Simulation summary

orthorhombic Ca1 O11 P4 (space group Cmce), F_O center, site (0, 0.13, 0.4), multiplicity 8, Wyckoff letter f | r²SCAN with HSE06 band edges | charge-state transition level (+/-) referenced to the VBM 4.24 eV | charge-state transition level (+/-) under the CBM 3.17 eV
monoclinic Cs3 O8 P2 Y1 (space group P21), N_O center, position 2a, x/a = 0.48, y/b = 0.8, z/c = 0.21 | r²SCAN with HSE06 band edges | charge-state transition level (+/0) referenced to the VBM 1.42 eV | donor ionization energy (+/0) 4.84 eV | acceptor ionization energy (0/-) 2.91 eV | charge-state transition level (0/-) under the CBM 3.34 eV
CuAu-I ordered InGaAs2 (space group P-4m2), S_As–H_i complex, ordered alloy | DFT-r2SCAN | charge-state transition level (2+/0) referenced to the VBM 0.06 eV
m-HfO2, S_O–H_i complex | DFT-r2SCAN (remark: S_O–H_i(+7) is lower with its parts further apart; S_O–H_i(+7) may not be converged; S_O–H_i(+5) may not be converged; a level of S_O–H_i may be missing) | charge-state transition level (7+/5+) referenced to the VBM 0.05 eV
4H-SiC, Zn_C center, Wyckoff site 2b, x = 1/3, y = 2/3, z = 0.44 | DFT-HSE06 (remark: further charges may be stable) | charge-state transition level (4+/3+) referenced to the VBM 0.34 eV | charge-state transition level (4+/3+) under the CBM 2.80 eV | charge-state transition level (3+/2+) referenced to the VBM 0.59 eV | charge-state transition level (3+/2+) under the CBM 2.55 eV | charge-state transition level (2+/+) referenced to the VBM 0.90 eV | charge-state transition level (2+/+) under the CBM 2.24 eV
cubic In2O3, F_O center | DFT-HSE06 | charge-state transition level (+/0) referenced to the VBM 2.57 eV | donor ionization energy (+/0) 0.03 eV
monoclinic C4H2Cl2N4O2 (space group C2/c), V_H center, site (0.1, 0.07, 0.01), multiplicity 8, Wyckoff letter f | r²SCAN+rVV10 with HSE06 band edges | charge-state transition level (+/0) referenced to the VBM 1.94 eV | donor ionization energy (+/0) 1.56 eV | acceptor ionization energy (0/-) 2.07 eV | charge-state transition level (0/-) under the CBM 1.43 eV
hexagonal Ba1 Ge1 O6 Te1 (space group P-6c2), Ge_Te center | DD-RSH-CAM | charge-state transition level (+/-) referenced to the VBM 2.80 eV | charge-state transition level (+/-) under the CBM 4.18 eV | charge-state transition level (-/2-) referenced to the VBM 4.00 eV | charge-state transition level (-/2-) under the CBM 2.98 eV